Computed values

Crystal  Space group  System  Functional  Remark  Result
TiTaAlC  P63mc  -  HSE06 hybrid DFT  -  volume 13.9 Å³ per atom
TaMoCo4  F-43m  -  optB88-vdW  -  formation energy -0.11 eV per atom
CuTiZr  Imma  -  r2SCAN meta-GGA  -  density of states within about 0.2 eV of the Fermi level 1.467 states/eV per atom; Drude plasma energy (mean over directions) 3.385 eV; resistivity times mean free path, ρλ (mean over directions) 11.02 10⁻¹⁶ Ω m²
Ti2Ge  I4/mmm  -  DFT (PBEsol)  -  resistivity from phonons at 300 K (in the basal plane) 60.57 μΩ cm; resistivity from phonons at 300 K (along c) 30.84 μΩ cm; electron-phonon coupling constant λ 0.248; electrons' mean free path at 300 K 6.360 nm
VNbN2  Imm2  -  vdW-DF-cx  doubtful: it includes the strain energy of another functional's geometry  formation energy -1.37 eV per atom
SnPtS  Pca21  -  DFT (PBEsol)  -  lowest optical phonon at the zone centre (negative if imaginary) 86.10 cm⁻¹; mean lattice thermal conductivity at 300 K 15.24 W/(m K); mean lattice thermal conductivity at 300 K with a single isotope of each element 15.93 W/(m K)
NbTlO4  P2/c  -  r2SCAN meta-GGA  -  volume 12.8 Å³ per atom
RhGaS  Pmn21  -2% uniaxial strain along [010]  HSE06 hybrid DFT  -  longest distance from S to its first shell of neighbours 2.495 Å; mean transverse strain 0.729 %